Simulation summary

Formula; Symmetry; Case; Method; Result
InAl2P3; No. 25; -; PBE+D3(BJ); computed smallest direct gap 1.602 eV
ordered TiSi0.75Ge0.25; No. 10; -1% (001) biaxial strain; GGA-PBEsol; density of states within about 0.2 eV of the Fermi level 0.545 states/eV per atom
Ge3HfSn2S9; Cmmm; -; r²SCAN; "density 4.055 g/cm³; mean distance to the nearest neighbour 2.498 Å; lattice constant a 6.947 Å; lattice constant b 22.60 Å; lattice constant c 4.812 Å; mean distance from the Ge site to its first shell of neighbours 3.163 Å"
MnTiO2Br2; -; atomically thin sheet; RPBE; largest spin moment on one atom 4.228 μB